Within r2SCAN+rVV10, α-cristobalite SiO2(101) in reconstructed form, with surface NH2, after adsorption of 3.7 HCl per nm² (1.63 nm² cell) (remark: the surface is metastable, as it has a lower form) is found to have a ΔE_vac vs. the unmodified surface (referenced to the potential deep in the slab) of 1.79 eV.
GaN (10-10) slab with every top Ga bonded to one NH2 and every top N to one H, after swapping 1.0 NH2/nm² for Br (0.99 nm² cell) was studied in RPBE//r2SCAN+rVV10, where its ΔE_vac vs. the unmodified surface (referenced to the potential deep in the slab) equals 0.42 eV.
Within r2SCAN+rVV10, 4H-SiC(0001) with each top Si singly capped by H, 3.1 H per nm² of which are replaced by Cl (0.98 nm² cell) (remark: on the hexagonally stacked one of this polytype's two terraces; this method missed its lab check on level shifts) is found to have a ΔE_vac vs. the unmodified surface (referenced to the potential deep in the slab) of 0.41 eV.
the (10-10) face of beta-Si3N4, initially unpassivated, after 0.8 N per square nanometer are each substituted with 3 Br (1.32 nm² cell) was studied in HSE06//r2SCAN+rVV10 (remark: a rebuilt layer, which a real surface needn't reach), where its ΔE_vac vs. the unmodified surface (referenced to the potential deep in the slab) equals -0.12 eV.
Within rev-vdW-DF2//r2SCAN+rVV10, initially bare rutile SnO2(110), after adsorbing 6.2 H per nm² (1.29 nm² cell) (remark: a rebuilt layer, which a real surface needn't reach; electrons probably enter the slab's conduction band, so it's sensitive to the cell and method; sensitive to the slab's thickness) is found to have a ΔE_vac vs. the unmodified surface (referenced to the potential deep in the slab) of -2.15 eV.
Within rev-vdW-DF2//r2SCAN+rVV10, initially bare a-Al2O3 after replacement of 5.4 O/nm² with Cl (2 Cl per O replaced) (1.11 nm² cell) (remark: a rebuilt layer, which a real surface needn't reach; one patch of a glass that a learned potential made) is found to have a ΔE_vac vs. the unmodified surface (referenced to the potential deep in the slab) of 1.46 eV.
Within RPBE//r2SCAN+rVV10, initially clean rutile GeO2(110) with 0.9 O atoms per nm² each replaced by 2 F atoms (1.07 nm² cell) (remark: sensitive to the slab's thickness) is found to have a ΔE_vac vs. the unmodified surface (referenced to the potential deep in the slab) of 0.24 eV.
Within HSE06//r2SCAN+rVV10, the clean p(2×2)-reconstructed Si(100) surface with asymmetric (buckled) dimers after uptake of 1.7 N atoms/nm² (1.18 nm² cell) (remark: a rebuilt layer, which a real surface needn't reach; r2SCAN+rVV10 missed its lab check on level shifts) is found to have a ΔE_vac vs. the unmodified surface (referenced to the potential deep in the slab) of -0.10 eV.
Within RPBE//r2SCAN+rVV10, Ge(110), with one H on each top Ge atom, after adsorbing 2.2 HCl per nm² (1.36 nm² cell) (remark: a rebuilt layer, which a real surface needn't reach; r2SCAN+rVV10 missed its lab check on level shifts) is found to have a ΔE_vac vs. the unmodified surface (referenced to the potential deep in the slab) of 0.55 eV.
Within RPBE//r2SCAN+rVV10, hexagonal La2O3(0001), initially bare, with 7.5 O per nm² each replaced by 2 F (1.20 nm² cell) (remark: a rebuilt layer, which a real surface needn't reach) is found to have a ΔE_vac vs. the unmodified surface (referenced to the potential deep in the slab) of -0.11 eV.
Within rev-vdW-DF2//r2SCAN+rVV10, the TiO2-terminated (001) surface of tetragonal SrTiO3, bare before adsorbing 7.4 HCl per nm² (1.21 nm² cell) (remark: a rebuilt layer, which a real surface needn't reach) is found to have a ΔE_vac vs. the unmodified surface (referenced to the potential deep in the slab) of 0.81 eV.
O-covered InP(110) at a coverage of 0.7 O atoms/nm², starting from the clean surface (1.47 nm² cell) was studied in rev-vdW-DF2//r2SCAN+rVV10 (remark: r2SCAN+rVV10 missed its lab check on level shifts; this coverage is unstable against its neighbours, or a lower structure was missed), where its ΔE_vac vs. the unmodified surface (referenced to the potential deep in the slab) equals 0.25 eV.